## TaO2F (P4/mmm, #123)
r2SCAN+rVV10 results
net magnetic moment: 0.0 μB per atom

## ReF4 (I4/mmm, #139)
r2SCAN results
density: 7.07 g/cm³
cohesive energy: 4.36 eV/atom
observed: ReF4 (tetragonal): density = 7.49 g/cm³ (298 K)

## CrCl2 (Pnnm, #58)
r2SCAN+U results
density: 2.90 g/cm³
energy above competing phases: -87 meV/atom
observed: density = 2.88 g/cm³ (298 K)

## Ti2InB2 (P-6m2, #187)
r2SCAN results
density of B p states at the Fermi level: 0.012 per eV per atom of any kind

## SrCoOSe (R3m, #160)
r2SCAN+rVV10 results
density: 5.00 g/cm³
energy above competing phases: 63 meV/atom
cohesive energy: 4.87 eV/atom

## Ti2Bi (I4/mmm, #139), spin-unpolarized
r2SCAN results
calculated band gap: 0.0 eV

## PbBi2O4Br2 (C2/c, #15)
HSE06 results
calculated band gap: 0.7 eV

## PdMoF7 (Imma, #74)
r2SCAN+U results
formation energy: -2.2 eV per atom

## ScAsO4 (P21/c)
PBE results
net magnetic moment: 0.0 μB per atom

## Zr3Se2S4 (P3m1, #156)
HSE06 results
calculated band gap: 1.3 eV

## Sr2MnP2 (P4/nmm, #129)
r2SCAN results
volume: 26 Å³ per atom

## RaMnBiSb (I4/mmm)
r2SCAN results
volume: 34 Å³ per atom

## La2PCl2 (P-3m1)
r2SCAN+rVV10 results
density: 4.41 g/cm³
energy above competing phases: 0 meV/atom
cohesive energy: 5.27 eV/atom
states at Fermi level: 0.33 per eV per atom

## TlAuI2 (P4_2/m, #84)
HSE06 results
calculated band gap: 3.6 eV

## Mg2MnN2 (I4/mmm, #139)
r2SCAN+rVV10 results
net magnetic moment: 0.0 μB per atom

## EuCO3 (R3m, #160)
r2SCAN+U, with Eu²⁺ and U = 5 eV results
position of the lowest empty 4f level by r2SCAN+U: 12.7 eV
position of the highest filled 4f level by r2SCAN+U: 1.9 eV

## Ag2S3 (Cmcm, #63)
r2SCAN+D4 results
density: 5.05 g/cm³
energy above competing phases: 70 meV/atom

## Ba6PbSn2 (P-62m, #189)
r2SCAN+rVV10 results
net magnetic moment: 0.0 μB per atom

## GdZnBr5 (I-4)
r2SCAN results
calculated band gap: 3.0 eV

## LiH2(BH4) (Fdd2, #43)
HSE06 results
net magnetic moment: 0.0 μB per atom

## CeRu2B2C (I4/mmm, #139)
r2SCAN results
largest atomic moment: 0.18 μB
magnetisation: 0.01 T
size of the spin polarisation at Fermi level: 0.0 %
lead of parallel spins over the best other order: 0.0 meV per magnetic atom

## Ru2B3 (P6_3/mmc, #194)
PBE results
density: 8.25 g/cm³
energy above competing phases: -28 meV/atom
cohesive energy: 6.78 eV/atom
states at Fermi level: 0.20 per eV per atom
observed: density = 8.32 g/cm³ (hexagonal, theoretical density from lattice)

## BaLaFeO3 (R-3m, #166)
r2SCAN+U results
volume: 19 Å³ per atom

## Pb3Mg3(TeO6)(PO4)2 (P321, #150)
r2SCAN results
electronic permittivity by r2SCAN: 3.44